CoFeAlO4 (No. 76)
functional: r2SCAN+U
V/N: 10.1 Å^3/atom